Calculated properties

Within r²SCAN+rVV10, polar orthorhombic (Pca21) Hf0.5Zr0.5O2 with Ca on 6.25% of the cation sites and compensating vacancies on 3.12% of the O sites ((111) film at +2% biaxial strain, one quasi-random Hf15Zr15Ca2O62 cell, single domain, axis 1 the long one and 3 along the polarization as counted from fluorite) (remark: not checked against measurements) is found to have an elastic tensor component C$_{11}$ of 286 GPa, an elastic tensor component C$_{22}$ of 362 GPa, an elastic tensor component C$_{33}$ of 369 GPa, an elastic tensor component C$_{23}$ of 118 GPa, an elastic tensor component C$_{13}$ of 88 GPa and an elastic tensor component C$_{12}$ of 114 GPa. Within HSE, B4 AlN with 2.08% P occupancy of the anion site (stress-free, Al48PN47 cell, single domain) (remark: not checked against measurements) is found to have an elastic tensor component C$_{11}$ of 396 GPa, an elastic tensor component C$_{12}$ of 139 GPa, an elastic tensor component C$_{13}$ of 107 GPa, an elastic tensor component C$_{33}$ of 372 GPa and an elastic tensor component C$_{44}$ of 119 GPa. w-Al$_{0.75}$Sc$_{0.25}$N:Ga with Ga at 16.7% of cation sites ((0001) film at -1% biaxial strain, one quasi-random Al28Sc12Ga8N48 cell, single domain) was studied in GGA-PBEsol (remark: not checked against measurements), where its elastic tensor component C$_{11}$ equals 316 GPa, its elastic tensor component C$_{12}$ equals 151 GPa, its elastic tensor component C$_{13}$ equals 127 GPa, its elastic tensor component C$_{33}$ equals 264 GPa and its elastic tensor component C$_{44}$ equals 86 GPa. Mg/Ta co-substituted wurtzite AlN with cation-site fractions of 16.7% Mg and 8.33% Ta ((0001) film at 0% biaxial strain, one quasi-random Al36Mg8Ta4N48 cell, single domain) was studied in GGA-PBEsol (remark: not checked against measurements), where its elastic tensor component C$_{11}$ equals 316 GPa, its elastic tensor component C$_{12}$ equals 130 GPa, its elastic tensor component C$_{13}$ equals 111 GPa, its elastic tensor component C$_{33}$ equals 260 GPa and its elastic tensor component C$_{44}$ equals 95 GPa. Within r²SCAN, w-AlN:Sc with Sc at 4.17% of cation sites (stress-free, one quasi-random Al46Sc2N48 cell, single domain) is found to have an elastic tensor component C$_{11}$ of 392 GPa, an elastic tensor component C$_{12}$ of 139 GPa, an elastic tensor component C$_{13}$ of 110 GPa, an elastic tensor component C$_{33}$ of 358 GPa and an elastic tensor component C$_{44}$ of 119 GPa. Within r²SCAN, oxygen-deficient ferroelectric o-phase ZrO$_2$ (Pca2_1), uncompensated, O-site vacancy fraction 1.56% (stress-free, Zr32O63 cell, single domain, axis 1 the long one and 3 along the polarization as counted from fluorite) (remark: not checked against measurements) is found to have an elastic tensor component C$_{11}$ of 355 GPa, an elastic tensor component C$_{22}$ of 380 GPa, an elastic tensor component C$_{33}$ of 363 GPa, an elastic tensor component C$_{23}$ of 122 GPa, an elastic tensor component C$_{13}$ of 103 GPa and an elastic tensor component C$_{12}$ of 138 GPa. wurtzite GaN with Ca on 16.7% of the cation sites and Sn on 16.7% of the cation sites (stress-free, one quasi-random Ga32Ca8Sn8N48 cell, single domain) was studied in r²SCAN (remark: not checked against measurements), where its elastic tensor component C$_{11}$ equals 254 GPa, its elastic tensor component C$_{12}$ equals 113 GPa, its elastic tensor component C$_{13}$ equals 96 GPa, its elastic tensor component C$_{33}$ equals 252 GPa and its elastic tensor component C$_{44}$ equals 67 GPa. polar orthorhombic (Pca21) ZrO2 with La on 3.12% of the cation sites, Y on 3.12% of the cation sites and compensating vacancies on 1.56% of the O sites (stress-free, one quasi-random Zr30LaYO63 cell, single domain, axis 1 the long one and 3 along the polarization as counted from fluorite) was studied in HSE (remark: not checked against measurements), where its elastic tensor component C$_{11}$ equals 334 GPa, its elastic tensor component C$_{22}$ equals 374 GPa, its elastic tensor component C$_{33}$ equals 375 GPa, its elastic tensor component C$_{23}$ equals 121 GPa, its elastic tensor component C$_{13}$ equals 98 GPa and its elastic tensor component C$_{12}$ equals 128 GPa. polar orthorhombic (Pca21) HfO$_2$ with Al on 3.12% of the cation sites and F on 1.56% of the anion sites (stress-free, one quasi-random Hf31AlO63F cell, single domain, axis 1 the long one and 3 along the polarization as counted from fluorite) was studied in HSE (remark: not checked against measurements), where its elastic tensor component C$_{11}$ equals 347 GPa, its elastic tensor component C$_{22}$ equals 413 GPa, its elastic tensor component C$_{33}$ equals 409 GPa, its elastic tensor component C$_{23}$ equals 132 GPa, its elastic tensor component C$_{13}$ equals 95 GPa and its elastic tensor component C$_{12}$ equals 131 GPa. w-Zn$_{0.67}$Mg$_{0.33}$O containing uncompensated V_O at 2.08% of the O sites (stress-free, one quasi-random Zn32Mg16O47 cell, single domain) was studied in GGA-PBEsol (remark: not checked against measurements), where its elastic tensor component C$_{11}$ equals 190 GPa, its elastic tensor component C$_{12}$ equals 108 GPa, its elastic tensor component C$_{13}$ equals 97 GPa, its elastic tensor component C$_{33}$ equals 183 GPa and its elastic tensor component C$_{44}$ equals 41 GPa. polar orthorhombic (Pca21) Hf$_{0.25}$Zr$_{0.75}$O$_2$ with Ce on 3.12% of the cation sites (stress-free, one quasi-random Zr24Hf7CeO64 cell, single domain, axis 1 the long one and 3 along the polarization as counted from fluorite) was studied in LDA (remark: not checked against measurements), where its elastic tensor component C$_{11}$ equals 403 GPa, its elastic tensor component C$_{22}$ equals 396 GPa, its elastic tensor component C$_{33}$ equals 375 GPa, its elastic tensor component C$_{23}$ equals 135 GPa, its elastic tensor component C$_{13}$ equals 131 GPa and its elastic tensor component C$_{12}$ equals 168 GPa. B4 GaN with 2.08% As occupancy of the anion site (stress-free, Ga48N47As cell, single domain) was studied in r²SCAN+rVV10 (remark: not checked against measurements), where its elastic tensor component C$_{11}$ equals 355 GPa, its elastic tensor component C$_{12}$ equals 133 GPa, its elastic tensor component C$_{13}$ equals 95 GPa, its elastic tensor component C$_{33}$ equals 394 GPa and its elastic tensor component C$_{44}$ equals 94 GPa.